DFT results

[HSE06+D3(BJ)] hexagonal GaTe (P63/mmc), Fe substituting for Te (FeTe), site fraction 1/16 (remark: doubtful: the moment doesn't fit the electron count, so bands are partly filled on this k-mesh): theoretical HOMO-LUMO gap = 0.000 eV, M_tot per cell = 3.5 μ_B, maximum site-projected spin moment = 3.259 μ_B